Computed values

compound; symmetry; theory; magnetic moment per atom [μB/atom]
Li2PdSn; F-43m; r²SCAN+rVV10; 0.0